Calculated properties

At the LDA on rescaled PBEsol geometries level, the solute element Co at the (100)-oriented free surface of copper (space group Fm3̄m) (one Co solute per 7.6 Å of ledge, unreconstructed vicinal (9 1̄ 1) face with ledges along [011] and terraces 11.4 Å across, energy zero taken as Co embedded mid-terrace in the top layer, replacing one Cu) (remark: not checked against measurements) shows a site energy for substitution of a step-edge Cu atom of 0.07 eV, a relative energy of the solute on a first-layer Cu lattice site at the base of the step of -0.28 eV, an E_site (solute adatom attached to the step, μ_Cu = E_bulk per atom) of 0.54 eV and a relative energy of the adatom-on-terrace configuration (additional Cu atom taken at the bulk energy per atom) of 1.11 eV.
According to PBEsol on rescaled r2SCAN geometries (VASP), substitutional Sc solute on the Ag site at a coherent (111) twin boundary in silver (space group Fm3̄m) (referenced to the corresponding site in the bulk crystal) (remark: not checked against measurements) has an E_site at d = 0.0 Å from the fault center (hexagonal layer) of 0.008 eV and a site energy at 2.4 Å from the fault center (cubic stacking) of -0.004 eV.